Calculated properties

The reaction Hf-O + HF → Hf-F + H-O of one molecule with one Hf-O bond in a-Hf2Si2O5N2 (at one 1.89 Å bond picked as typical, with the attacked Hf bonded to 3 O and 2 N, and the leaving O to 1 Si and 1 Hf at an angle of 157° to the bond, before the molecule comes) was studied in r²SCAN+rVV10 (remark: a learned potential made the glass), where its Bader charge of the attacked Hf equals 2.54 e and its Bader charge of the leaving O equals -1.45 e.
Within r²SCAN+rVV10, the reaction Hf-O + H2O → Hf-OH + H-O of one molecule with one Hf-O bond in a-HfO2 (at one 2.2 Å bond picked as typical, with the attacked Hf bonded to 6 O, and the leaving O to 4 Hf at angles of 99°, 102° and 105° to the bond, in the product) (remark: a learned potential made the glass; other bonds change too; the attacked bond doesn't fully break) is found to have a Bader charge of the attacked Hf of 2.66 e, a Bader charge of the leaving O of -1.37 e, a Bader charge of the molecule's O of -1.33 e and a Bader charge of the transferred H of 0.65 e.